DFT results

[rev-vdW-DF2] bare Mo(110) surface, ordered monolayer of the thiol C11H24S (R-SH → RS* + ½ H2, R = undecyl), 1-molecule cell, 4.77 molecules/nm² (remark: this kind of calculation missed its lab check; such changes were mostly too negative): work-function modification Δϕ due to the coating = -2.14 eV
[detailed balance with unit sticking on r2SCAN+rVV10//rev-vdW-DF2] adsorbed TiCl3 on N/Ti-terminated TiN(100) (remark: the same calculation in rev-vdW-DF2 missed its lab check on binding energies): desorption rate constant at 200 °C, log10(k/s⁻¹) = -19.2, desorption rate constant at 300 °C, log10(k/s⁻¹) = -12.7, desorption rate constant at 400 °C, log10(k/s⁻¹) = -8.2
[r2SCAN+rVV10] NH2 adsorbed on Si(100)-(2×1), with one NH2 and one H on each dimer, and every NH2 on the same side of the row, molecular adsorption, coverage 0.85 nm⁻² (remark: at best metastable, as a reacted form is lower in r2SCAN+rVV10; a bond of the surface opens): vacuum level shift upon adsorption = -0.32 eV, absolute net spin population of the adsorbate from Hirshfeld analysis = 0.03 μB
[r2SCAN+rVV10] perovskite CaZrO3, (001) film at +3% biaxial strain, space group Cc (remark: not checked against measurements): normalized projection of the VBM onto O atoms = 0.96, proportion of the conduction band edge derived from zirconium states = 0.69, proportion of the conduction band edge derived from calcium states = 0.17, proportion of the conduction band edge derived from oxygen states = 0.13
[harmonic transition-state theory on r2SCAN+rVV10//rev-vdW-DF2] CH3C(CH2)OH* → CH3C(CH)OH* + H* on Ir(211) (remark: the same calculation in rev-vdW-DF2 missed its lab check on barriers): log10 of the forward rate constant in s⁻¹ at 200 °C = 11.4, log10 of the forward rate constant in s⁻¹ at 300 °C = 11.8, log10 of the forward rate constant in s⁻¹ at 400 °C = 12.0, common logarithm of the rate constant of the back reaction in s⁻¹ per site, at 300 °C and unit coverages = 6.6, log10 of the fraction of gas-phase collisions with the surface that lead to reaction at 300 °C = 0.0
[ωB97M-V//ωB97X-D3(BJ)] gaseous Mg(NEt2), name: (diethylamido)magnesium (remark: not checked against measurements): adiabatic ionization energy (rearranged cation) = 6.45 eV
[HSE06 on r2SCAN geometries] amorphous In-Ga-Zn oxide (In:Ga:Zn = 2:1:1), In atom (bonded to 5 O at 2.11 to 2.24 Å) (the lower in coupling of 2 such), defect-free, quenched sample 2 (remark: such values missed their lab check, which had only other elements; a learned potential made the glass): ¹¹⁵In quadrupolar coupling constant C_Q = -176 MHz
[RPBE//rev-vdW-DF2] star-C4 adsorbed on Si-terminated tetragonal WSi2(112), star-C4: three bare carbon atoms around a fourth (remark: the same calculation in rev-vdW-DF2 missed its lab check; the surface itself rearranges): reaction energy of formation from gaseous CH4 and gaseous H2 = 9.11 eV